Crystal, Symmetry, Case, Functional, Calculated energy band gap [eV], experiment
PbSi₅Ge₆, "P3m1, trigonal", -, hybrid DFT (HSE06), 0.00, -
hexagonal Li3Sb, P63/mmc, +3.6% biaxial strain in the (0001) plane, GW (G0W0@PBEsol), 1.24, "Li3Sb (hexagonal, P63/mmc): band gap = 1.0 eV (n-type photocathode)"
CsScS₂, "P6₃/mmc, hexagonal", external pressure of 2 GPa, hybrid DFT (HSE06), 2.62, -
Zn8AlGa, C2/m, "-1.5% biaxial strain in the (001) plane, other dimensions held", DFT (r2SCAN), 0.00, -
Cs3RbCl4, Im-3m, -, HSE06@PBE, 6.43, -
Cd₈Mg₂SeSTe₈, "P1, triclinic", -, DFT (PBEsol), 0.83, -
NbPt₃, "Pm-3m, cubic", uniaxial strain ∥ [001]: -0.75%, hybrid DFT (HSE06), 0.00, -
CsRb₂MnO₄, "I-4, tetragonal", -, PBEsol+SOC, 1.08, -
Pd₂Pt₂Cu, "Cmcm, orthorhombic", -, r2SCAN+rVV10, 0.00, -
Ba4Hf3TiO12, Amm2, -, hybrid DFT (HSE06), 4.34, -
Pb₂Si₃O₈, "C2/m, monoclinic", -, vdW-DF, 3.11, -
C2H6Mg, P21/c, on the lattice of C2H6Zn, HSE06+D3(BJ), 3.74, -
Ca₃ZnO, "Pm-3m, cubic", (110) in-plane biaxial strain of +2%, HISS, 0.00, -
Sc8AsP3S4, R-3m, -, HISS, 0.00, -
MgHg₃STe₃, "Amm2, orthorhombic", -, HSEsol, 0.17, -
TiRuNiSi₃, "R3m, rhombohedral", in the WRuNiSi₃ lattice, hybrid DFT (HSE06), 0.00, -
Ba₄AgGaO₆, "Cmcm, orthorhombic", external pressure of 20 GPa, B3LYP, 3.61, -
BAl₃PSb₃, "R3m, rhombohedral", -, hybrid DFT (HSE06), 0.00, -
C₄H₈N₂O₂Se, "P-1, triclinic", uniaxial strain ∥ [010]: +1.5%, DSH, 5.03, -
Ba₃Ni₂O₆, "I4/mmm, tetragonal", -, DFT (r2SCAN), 0.00, -
BaPdC₂O₆, "R-3m, rhombohedral", -, DFT (PBEsol), 0.00, -
Ti₄Ni₅Ga, "P4/mmm, tetragonal", -, hybrid DFT (HSE06), 0.00, -
MgSiO₃ post-perovskite, "Cmcm, orthorhombic", (001) in-plane biaxial strain of -3%, hybrid DFT (HSE06), 7.70, "unstrained MgSiO3 (enstatite, Pbca): band gap = 8.8 eV (300 K, normal-incidence specular reflectance)"
Ti₂MoSn, "P4₂/mmc, tetragonal", -, r2SCAN+rVV10, 0.00, -
CsCdGaP2, C2/m, -, r2SCAN+D3(BJ), 0.73, -
WV₃C₂N₂, "P-6m2, hexagonal", in the CrV₃C₂N₂ lattice, DFT (r2SCAN), 0.00, -
Al₂BN₂Sb, "P3m1, trigonal", -, DFT (PBEsol), 0.00, -
CdHg₃S₂TeSe, "Amm2, orthorhombic", -, WC, 0.00, -
Pb3Zn3SeTe5, Cm, on the lattice of Pb3Cd3SeTe5, hybrid DFT (HSE06), 0.55, -
WCrPd₄, "P4/mmm, tetragonal", in the WMoPd₄ lattice, SCAN, 0.00, -
W₄IrRhAl₆, "P-3m1, trigonal", -, MVS, 0.00, -
antifluorite K₂IrBr₆, -, -, hybrid DFT (HSE06), 0.00, -